Calculated properties

Compound	Symmetry	System	Theory	Remark	Result
BaPb3S4	Cmmm, #65	ε_[010] = +1.6%, uniaxial	DFT (PBEsol)	-	calculated band gap 0.81 eV
TaSn3S5Se3	Pm, #6	-	rVV10	-	volume 24.8 Å³ per atom
Ca2Co3Zn	R-3m, #166	-	DFT (PBEsol)	-	volume 15.5 Å³ per atom
Cu2ScGaSe4	I-42m, #121	-	DFT (PBEsol)	-	electron effective mass 0.74 electron masses
BaRaPdO3	C2/c, #15	-	r2SCAN+rVV10	doubtful: the cell and its end members may not have kept one structure	energy of mixing from Ra2PdO3 and Ba2PdO3 in the Immm structure 5.651 meV/atom
CuO	P42/mmc, #131	uniaxial strain ∥ [100]: -2.4%, transverse dimensions constant	hybrid DFT (HSE06)	-	density of states within about 0.2 eV of the Fermi level 0.365 states/eV per atom; mean Fermi velocity 4.079 10⁵ m/s; energy relative to the unstrained cell 3.996 meV/atom; uniaxial stress, positive in tension -5.069 GPa
Na4BaP2	R-3m, #166	-	AM05	-	hole mass (harmonic mean over directions) 0.703 m_e
TiBiS2	P-6m2, #187	shear strain of +3.6% between the [11-20] and [0001] directions	DFT (PBEsol)	doubtful	mean Fermi velocity 4.323 10⁵ m/s
RuRhPt4Al6	I4/mmm, #139	-	DFT (r2SCAN)	-	density 11.29 g/cm³; mean distance to the nearest neighbour 2.574 Å; lattice constant a 4.180 Å; lattice constant c 19.30 Å; mean distance from Rh to its 14 nearest neighbours 2.781 Å; mean distance from Ru to its 14 nearest neighbours 2.738 Å
Al4P3As	R-3m	-	hybrid DFT (HSE06)	without LO-TO splitting	highest zone-center phonon 388 cm⁻¹
Ba2Ca3Bi2O2	P-4m2, #115	-	WC	-	electron effective mass 0.14 electron masses
MgLaAgAu	R3m, #160	-	PET-MAD-S 1.6 (machine-learned potential)	-	shear modulus (Hill average) 23.17 GPa; Young's modulus (Hill average) 62.40 GPa; elastic constant C11 103.2 GPa; elastic constant C12 54.05 GPa; elastic constant C13 51.34 GPa; elastic constant C33 91.69 GPa
TaTiMn4	F-43m, #216	-	AM05	-	magnetic moment 0.32 μB per atom
MgZn2Se3	Pmn21, #31	-	DFT (PBEsol)	-	bulk modulus 58 GPa
Zn2AsN3	Cmc21	-	MS-PBEl	-	hole mass (harmonic mean over directions) 0.939 m_e
Ba2LiO2Br	R-3m, #166	at the lattice parameters of Sr2LiO2Br	hybrid DFT (HSE06)	-	calculated smallest direct gap 5.386 eV